Computed values

wurtzite AlN with Sc on 27.1% of the cation sites ((0001) film at -1% biaxial strain, one quasi-random Al35Sc13N48 cell, single domain) was studied in PBEsol (remark: not checked against measurements), where its d33,eff of a clamped film along the film normal equals 8.24 pm/V.